Simulation summary

[HSE06] zincblende SiGe [F4̄3m], manganese atom occupying a silicon lattice site, ordered compound, not a random alloy, M_tot(q = -1) = 4 μB, M_tot(q = -2) = 5 μB (remark: the carrier changes its orbital on the way; such barriers missed their lab check, and real ones can be far lower): classical capture barrier from the configuration-coordinate curves (electron capture at charge -1) = 0.27 eV, Marcus capture barrier (electron capture at charge -1) = 0.31 eV, Marcus capture barrier (hole capture at charge -2) = 0.99 eV
[HSE06] monoclinic HfO₂ [P2₁/c], ruthenium atom occupying a hafnium lattice site, total magnetization (μB): 2 for q = +2, 3 for q = +1 (remark: a lower electronic state was found; the host also self-traps holes; such barriers missed their lab check, and real ones can be far lower): classical capture barrier from the configuration-coordinate curves (hole capture at charge +1) = 0.15 eV
[HSE06] beta-Ga2O3 [C2/m], Fe on Ga's site, on the Ga site with 6 O neighbours at a mean 2.00 Å, net spin 5 μB at charge 0 and 4 μB at charge -1 (remark: the host also self-traps holes; this level is far from its measurements; such barriers missed their lab check, and real ones can be far lower): classical capture barrier from the configuration-coordinate curves (hole capture at charge -1) = 2.02 eV, Marcus capture barrier (hole capture at charge -1) = 2.07 eV
[HISS] alpha-quartz SiO₂, magnesium–hydrogen complex (Mg_Si–Hᵢ), total magnetization (μB): 1 for q = -2, 0 for q = -3 (remark: one charge is never the lowest (negative U); the pair isn't bound at some charges; an unsure charge correction; one vibration describes it poorly; such barriers missed their lab check, and real ones can be far lower): classical capture barrier from the configuration-coordinate curves (electron capture at charge -2) = 0.77 eV, Marcus capture barrier (electron capture at charge -2) = 0.16 eV, Marcus capture barrier (hole capture at charge -3) = 1.00 eV